DFT results

* SrFeN2 (space group #14): r²SCAN formation energy -0.51 eV/atom
* BiAs2S4 (space group #1), germanium atom occupying a bismuth lattice site (Ge_Bi) (site 1 of 2), 1 out of 4: HSE calculated gap between filled and empty levels 0.714 eV, net spin moment of the cell 1 μB, largest spin moment on one atom 0.193 μB
* Zn4S3Te (space group R3m), neutral S vacancy (site 5 of 6), 48-atom cell: SCAN+rVV10 calculated widest gap near the Fermi level 0.328 eV, calculated gap between filled and empty levels 0.328 eV
* Pd6CuGa5 (space group #10), (001)-oriented surface, t_film = 12.3 Å: r²SCAN work function 4.75 eV
* RbKCd2As2 (space group P4mm), neutral Rb-on-K antisite, 24-atom cell, from the pure elements: HSE (remark: doubtful: it includes the strain energy of another functional's geometry) formation energy 0.07 eV
* Pb2RuBiO6 (space group #14), (001)-oriented surface, t_film = 8.3 Å: GGA-PBEsol (remark: not the ground state) surface energy 0.51 J/m2
* Cu2Bi2HfO4SeS (space group #63): MS1 (remark: doubtful: it includes the strain energy of another functional's geometry) formation energy -1.37 eV/atom
* PuBi (space group Fm-3m), (110) surface, 11.1 Å film: GGA-PBEsol (remark: not the ground state) mean distance to the nearest neighbour 3.124 Å, distance between the film's outermost nuclei 9.136 Å, shortest distance between two atoms 3.083 Å
* ordered inverse spinel dimagnesium titanate, bismuth atom occupying a titanium lattice site (Bi_Ti), 1 out of 4: DFT-LDA (remark: doubtful) net spin moment of the cell 0.044 μB, largest spin moment on one atom 0.007 μB
* Co8Ge3Si5 (space group #146), neutral cobalt antisite on the germanium site (Co_Ge), 64-atom supercell: r²SCAN largest shift of a host atom 0.165 Å
* Ag2SiSSe2 (space group #36): GGA-PBEsol hole mass (harmonic mean over directions) 0.764 m_e
* RbNa2H3 (space group Immm), (100) surface, 7.6 Å film: GGA-PBEsol surface energy 0.30 J/m2